{"formula": "Ti2WCu", "sg": "P4/mmm", "case": "V_W^{0}, 32-atom supercell, elemental reference states", "xc": "HSE06", "remark": "doubtful: it includes the strain energy of another functional's geometry", "formation energy [eV]": 2.05}